compound, space group, functional, heat of formation [eV per atom]
RaPbSe₂, R3̄m, r²SCAN+SOC, -1.4